Calculated properties

Calculations on the initial uptake of Mo(CO)6 after the inhibitor trimethylamine (100 Pa; a layer with a one-molecule gap in each cell wherever it stays) on bare Mo(110) versus amorphous Si3N4 with 4.3 NH2 and 4.3 NH per nm² (precursor at 10 Pa) with transition-state theory on rev-vdW-DF2//r2SCAN+rVV10 (no better than guessing on published processes) (remark: this method missed its lab check on sticking probabilities; first steps on ideal surfaces, not a film's selectivity; one patch of a glass that a learned potential made; the slab has a lower form; this approach missed its lab check on selectivity; uptake on Mo(110) is rough) yield a log10 uptake rate on Mo(110) minus log10 uptake rate on Si₃N₄ at 150 °C of 13.2, a log10 uptake rate on Mo(110) minus log10 uptake rate on Si₃N₄ at 250 °C of 11.5 and a log10 uptake rate on Mo(110) minus log10 uptake rate on Si₃N₄ at 350 °C of 10.3.